Computed values

According to r²SCAN with HSE06 band edges, niobium at the tin position in AlSnSbO6 (P-31c, trigonal) (remark: further charges may be stable) has a number of singly occupied orbitals in the +1 charge state of 0.00 and a number of singly occupied orbitals in the 0 charge state of 1.
According to r²SCAN, an isolated As solute atom in ZrGe2 (Cmcm, orthorhombic) (remark: it replaces Ge) has a dissolution energy at saturation of 0.73 eV and a solute misfit volume of 1.9 Å³ per solute atom.